Ba1 Pb3 Pt1 in #107
functional: optPBE-vdW
frequency of the lowest Γ-point optical mode (negative values denote imaginary frequencies): 30.63 cm⁻¹

Rh3 W1 in #221
functional: vdW-DF3-opt2
frequency of the lowest Γ-point optical mode (negative values denote imaginary frequencies): 96.94 cm⁻¹